{"compound": "InCoLa4Te", "space_group": "No. 63", "method": "r²SCAN", "Te 5p electron count per atom (filled states)": 4.5, "Te 5p-band center vs. E_F (occupied states) [eV]": -3.83}
{"compound": "NaB12CP", "space_group": "No. 46", "method": "r²SCAN", "electron density-of-states effective mass [m_e]": 0.86, "N_C (300 K) [per cm³]": 2e+19, "energy separation to the next conduction band [eV]": 0.58, "effective mass of holes [m_e]": 0.78, "valence-band density-of-states effective mass [m_e]": 0.79, "300 K effective density of valence-band states N_V [per cm³]": 1.8e+19}